Simulation summary

[hybrid DFT (HSE06)] zirconium tungsten tantalum carbide (ZrWTa2C4) in P-1: computed band gap E_g = 0.00 eV
[rev-vdW-DF2] SnNi2S3 in P-3m1: computed band gap E_g = 0.00 eV
[HSEsol] iron silicide (Fe13Si2) in C2/m, (100) surface, 11.3 Å slab: computed band gap E_g = 0.00 eV
[rVV10] Pt2SSe2Te in P2_1: computed band gap E_g = 0.92 eV
[HISS] intermetallic Mo3Cr (110) surface in P4/mmm, 4.3 Å slab: computed band gap E_g = 0.00 eV
[DFT (PBEsol)] copper germanide (Cu8Ge) in I4/mmm, (100) surface, 11.4 Å slab: computed band gap E_g = 0.00 eV
[DFT (r2SCAN)] La2RhSn4 in Amm2: computed band gap E_g = 0.00 eV
[WC] Mg2TaN3 in C2/m: computed band gap E_g = 1.12 eV